DFT results

crystal	space group	system	method	remark	result
monoclinic gallium oxide	-	Mo in an interstitial position (Mo_i)	HSE06 hybrid DFT	this charge state isn't settled	nearest-neighbour Mo–O distance, charge state +6 1.74 Å; nearest-neighbour Mo–O distance, charge state +5 1.92 Å; nearest-neighbour Mo–O distance, charge state +4 1.98 Å; nearest-neighbour Mo–O distance, charge state +3 2.00 Å; nearest-neighbour Mo–O distance, charge state +2 1.99 Å
anatase TiO2	I41/amd	interstitial Mo	r2SCAN meta-GGA	this charge state isn't settled	nearest-neighbour Mo–O distance, charge state +4 1.89 Å; nearest-neighbour Mo–O distance, charge state +2 1.95 Å